- the reaction Al(C2H5)(EtCp)* → Al(EtCp)* + C2H5* on Al/Co-terminated CoAl(110): harmonic transition-state theory on rev-vdW-DF2 (remark: this method missed its lab check on barriers) log₁₀(k_−1/s⁻¹), reverse step, per site with θ = 1 for each reacting adsorbate, T = 300 °C 2.5
- *MoO2(NH3)Cl → *MoO2Cl + *NH3 on β-Mo2N(001) (Mo/N-terminated): harmonic transition-state theory on optB88-vdW//rev-vdW-DF2 (remark: the same calculation in rev-vdW-DF2 missed its lab check on barriers; the program warned about an electronic state; DFT didn't follow the whole path) log₁₀(k_−1/s⁻¹), reverse step, per site with θ = 1 for each reacting adsorbate, T = 300 °C 10.3
- reaction cyclo[C(CCH)CCHCHCHCH]* → cyclo[C(C)CCHCHCHCH]* + CH* on Mo(110) precovered with 10.7 O per nm², periodic surface cell of 1.12 square nanometres: harmonic transition-state theory on optB88-vdW//rev-vdW-DF2 (remark: the same calculation in rev-vdW-DF2 missed its lab check on clean surfaces' barriers; the layer has a lower arrangement that the search missed; the barrier may be too high, as the path starts above the reactants' lowest state; the layer rearranges into a higher form than its reference, and a lower one may exist) log₁₀(k_−1/s⁻¹), reverse step, per site with θ = 1 for each reacting adsorbate, T = 300 °C -0.2
- acac_ad + NH3_ad → Hacac_ad + NH2_ad on the (211) surface of Rh, Hacac: acetylacetone (enol), acac: acetylacetonate: harmonic transition-state theory on rev-vdW-DF2 (remark: this method missed its lab check on barriers) log₁₀(k_−1/s⁻¹), reverse step, per site with θ = 1 for each reacting adsorbate, T = 300 °C 4.7
- the reaction Ru(EtCp)(dmpd)* → Ru(dmpd)* + (EtCp)* on Ru(0001), dmpd: 2,4-dimethylpentadienyl: harmonic transition-state theory on r2SCAN+rVV10//rev-vdW-DF2 (remark: the same calculation in rev-vdW-DF2 missed its lab check on barriers; a lower path, on which other bonds change too, may exist; DFT didn't follow the whole path; the saddle is mainly another motion than the bond's breaking) log₁₀(k_−1/s⁻¹), reverse step, per site with θ = 1 for each reacting adsorbate, T = 300 °C -19.8, log₁₀ of the surface reaction probability per collision from the gas phase at 300 °C 0.0
- *Al(CH3CH(CH2)CH3)3 + *CuCl → *Al(CH3CH(CH2)CH3)3Cl + *Cu over θ-CuAl2(001) (Al-terminated): harmonic transition-state theory on rev-vdW-DF2 (remark: this method missed its lab check on barriers; the surface itself rearranges; only an estimate, as no saddle converged; further bonds break past the saddle) log₁₀(k_−1/s⁻¹), reverse step, per site with θ = 1 for each reacting adsorbate, T = 300 °C 2.9
- reaction Si3H8* + Br* → SiH3SiH2SiH2* + HBr* on Si-terminated ZrSi2(021) (axes c < a < b): harmonic transition-state theory on optB88-vdW//rev-vdW-DF2 (remark: the same calculation in rev-vdW-DF2 missed its lab check on barriers) log₁₀(k_−1/s⁻¹), reverse step, per site with θ = 1 for each reacting adsorbate, T = 300 °C 3.5
- surface reaction cyclo[CH(SiCl)CHCHCHCH](ads) → Cp(ads) + SiCl(ads) on tetragonal MoSi2(112) with Si termination: harmonic transition-state theory on r2SCAN+rVV10//rev-vdW-DF2 (remark: the same calculation in rev-vdW-DF2 missed its lab check on barriers; the surface itself rearranges; a lower minimum than the products' lies just after the saddle) log₁₀(k_−1/s⁻¹), reverse step, per site with θ = 1 for each reacting adsorbate, T = 300 °C 8.0